DFT results

- Si(100)-(2×1) with 0.5 ML NH2 and 0.5 ML H (one of each on every dimer, NH2 all on one side of the row), band of the antisymmetric N-H stretch of NH2 bonded to Si (4 modes per cell), lateral cell size 1.2 nm²: DFT (PBEsol) (remark: not checked against measurements; rough, from few k-points) IR intensity per cell summed over both in-plane directions 270 km/mol
- amorphous SiO2 with a surface OH density of 4.1 nm⁻², band of the O-H stretch of hydrogen-bonded OH bonded to Si (the higher in wavenumber of 2 such; one mode per cell) at the reacting site after the step O-H* + SiH3(NiPr2) → O-SiH3* + HNiPr2, lateral cell size 1.5 nm²: DFT (PBEsol) (remark: not checked against measurements; one small patch, and a learned potential made the glass; the product may have lower forms) per-cell infrared absorption intensity for light polarized normal to the surface 15 km/mol